{"formula": "PrAgGa2Al", "sg": "I-4m2", "xc": "DFT (PBEsol)", "magnetic moment [μB/atom]": 0.44}
{"formula": "ZrRh2Ga", "sg": "I4/mmm", "xc": "HSE06 hybrid DFT", "remark": "without LO-TO splitting", "highest zone-center phonon [cm-1]": 228}
{"formula": "Hg7Se6Te", "sg": "R3m", "case": "pressure: 2 GPa", "xc": "r2SCAN meta-GGA", "remark": "without LO-TO splitting", "highest zone-center phonon [cm-1]": 185}
{"formula": "RbK2P", "sg": "Fm-3m", "xc": "r2SCAN meta-GGA", "lowest optical phonon at the zone centre (negative if imaginary) [cm⁻¹]": 75.35}
{"formula": "Sc3InAlN5", "sg": "Imm2", "xc": "HSE06 hybrid DFT", "theoretical smallest direct gap [eV]": 2.293}
{"formula": "Ni2Si3", "sg": "P63/mmc", "xc": "DFT (PBEsol)", "volume [Å³/atom]": 12.8}
{"formula": "BaPtWO6", "sg": "P312", "xc": "DFT (PBEsol)", "remark": "without LO-TO splitting", "highest zone-center phonon [cm-1]": 743}
{"formula": "WZrO4", "sg": "Imm2", "xc": "WC", "density of states within about 0.2 eV of the Fermi level [states/eV per atom]": 0.637}